Simulation summary

A loss peak (mostly the scissor of NH2 bonded to Hf and Si) in the infrared difference spectrum (after less before, reacting groups only, field normal to the surface, 20 cm-1 line width) of the step N-H* + N-HfCl3* → (N)2HfCl2* + HCl (earlier: HfCl4 binds at N-H and loses Cl as HCl) on β-Si₃N₄(0001) surface terminated with 6.0 NH₂ and 6.0 NH per nm² (1.5 nm² per periodic cell) was studied in r2SCAN+rVV10 (remark: not checked against measurements; the product may have lower forms), where its IR int. loss (normalized per cell, height-matched single line) equals 6.9 km/mol.

A loss peak (mostly the Si-H stretch of SiH2 bonded to two Si; the lower in wavenumber of 2 such) in the infrared difference spectrum (after less before, reacting groups only, field normal to the surface, 20 cm-1 line width) of the step H* + H* → H2(g) (with both atoms from the first of two neighbouring top atoms that aren't dimerised (SiH-H and SiH-H); each site atom also has an outer H) on hydrogen-terminated Si(001) 2×1 surface (2.4 nm² per periodic cell) was studied in r2SCAN+rVV10 (remark: not checked against measurements; the product may have lower forms), where its IR int. loss (normalized per cell, height-matched single line) equals 2.0 km/mol.